## amorphous indium gallium oxide with an atomic In:Ga ratio of 1:2, Ga atom (with a share of the trapped electrons; neighbours O at 1.87, 1.89 and 1.93 Å; nearest metal In at 2.69 Å; 4.56 Å from the defect) at interstitial H (charge -1; as a hydroxyl; nearest metals Ga at 2.5 Å, In at 2.6 Å, Ga at 2.6 Å, In at 2.8 Å and Ga at 2.9 Å)
DFT-r2SCAN results
remark: such values missed their lab check; a learned potential made the glass; metals trap two of the electrons, and in HSE06 such forms are almost never as stable as charge +1; includes a lasting rearrangement of the glass
C_Q(⁷¹Ga): 13.2 MHz
quadrupolar asymmetry parameter ηQ: 0.68

## reduced-density amorphous InGaZnO₄ (ρ = 5.24 g cm⁻³), O atom (neighbours Ga at 1.85 Å (which has 4 O), Ga at 1.91 Å (5 O), Ga at 1.92 Å (4 O)), defect-free, melt-quenched sample 2, broadened by 1 eV, energy scale aligned to the experimental peak of ZnO
r2SCAN with half a core hole results
remark: such values missed their lab check; a learned potential made the glass
O K-edge XANES onset energy at σ = 0.25 Mb: 533.22 eV
absorption-weighted mean photon energy ⟨E⟩ at the O K edge from 528 to 548 eV: 539.31 eV
O K-edge XAS peak position (1st of 4 peaks): 535.1 eV
photon energy of O K-edge absorption peak 2 of 4: 536.9 eV
O K-edge photoabsorption peak location (no. 3 of 4): 543.1 eV
E_peak (O K-edge XAS, peak 4 of 4): 546.7 eV

## one rhodium atom on an unsupported, defect-free monolayer of 1H-WS₂
RPBE on r2SCAN+rVV10 geometries results
remark: not checked against measurements
through-sheet diffusion barrier from where the atom lands: 5.12 eV

## 3C-SiC (space group F-43m), W on C's site, charge +4, W relaxed off the site, like an interstitial beside a vacancy, no free-carrier scattering, 1e20 defects/cm³
PBEsol (partly with r2SCAN force constants) + T-matrix and Boltzmann transport results
remark: the same calculation in r2SCAN missed its lab check on dopants that give free carriers; the defect's scattering is probably a little low; may not be converged in the phonon mesh
κL at 200 K: 111 W/m-K
κL at 400 K: 80.6 W/m-K
κL at 600 K: 65.5 W/m-K

## polar orthorhombic (Pca21) Hf0.5Zr0.5O2 with Gd on 6.25% of the cation sites and compensating vacancies on 1.56% of the O sites, (111) film at 0% biaxial strain, one quasi-random Hf15Zr15Gd2O63 cell
r2SCAN+rVV10 results
remark: not checked against measurements
cell length a: 5.263 angstrom
lattice parameter b: 5.061 angstrom
c-axis length: 5.100 angstrom

## ferroelectric orthorhombic hafnium(IV) oxide, V_{Hf} center, charge -1, spin 1/2, about C1 symmetry, nucleus: Hf with 7 O at 2.05 to 2.31 Å, 4.16 Å from the atom with the most spin
DFT-HSE06 results
remark: the state is in doubt; the electron may be partly the host's own
net spin within the atom's Voronoi cell: 0.000 electrons

## a-InGaZnO (In:Ga:Zn = 1:1:2) with one O atom replaced by F, O site originally coordinated by Ga (1.83 Å) and three Zn (1.95, 1.97 and 2.05 Å)
DD-PBE0 results
remark: a learned potential made the glass; not checked against measurements; one site in one model
O vacancy filling energy relative to ½F₂ (q = 0 empty, q = +1 filled, EF at the CBM, negative if exothermic): -3.73 eV
O vacancy filling energy relative to ½F₂ (q = +2 empty, q = +1 filled, EF at the CBM, negative if exothermic): -5.36 eV

## second transition state in the aqueous cleavage of the Hf-O bond of Hf(OH)3-OY(OH)2(H2O) (a cluster model of doped or mixed HfO2) by HF2⁻, 3 further explicit waters, etchant at 1 mol/L, a path on which the metal first binds the new group; at this point: H transfer
B3LYP-D4/C-PCM results
length of the Hf–O bond to the leaving group: 2.241 angstrom
imaginary frequency magnitude: 942 cm⁻¹

## reaction Ti(N(CH3)2)2Cl2* + H* → Ti(N(CH3)2)Cl2* + HN(CH3)2* on Al-terminated γ-TiAl(110)
RPBE//rev-vdW-DF2 results
remark: this method puts whole depositions too far uphill
ΔrE for separately adsorbed species: -0.12 eV

## amorphous SiO2 with 4.1 OH per nm², (1-ethyl-1,4-cyclohexadiene)(ethylbenzene)ruthenium adsorbed on a full inhibitor layer of trimethoxy(propyl)silane (bound by Si(nPr)(OMe)3 + H* → SiC5H13O2* + CH4O; 2.8 per nm²), less one molecule per cell,, 1.45 nm² cell, gas at 10 Pa
transition-state theory on rev-vdW-DF2//r2SCAN+rVV10 results
remark: not checked against measurements; one patch of a glass that a learned potential made; the slab has a lower form; with estimated vibrations
base-10 logarithm of the equilibrium fractional coverage of the intact adsorbate at 250 °C, without reactions: -7.4

## oxygen vacancy in amorphous indium–gallium oxide (In:Ga atomic ratio 1:1), EF − E_CBM = 0, Δμ = 0 with respect to ½O₂
HISS results
remark: a learned potential made the glass; not checked against measurements; some of its traps are shallow in r2SCAN, and may ionise in a larger cell
σ(E_f) over sites, q = 0: 0.52 eV

## NH* → H* + N* on Mo(111)
optB88-vdW//rev-vdW-DF2 results
remark: not checked against measurements
ΔrE for separately adsorbed species: -0.37 eV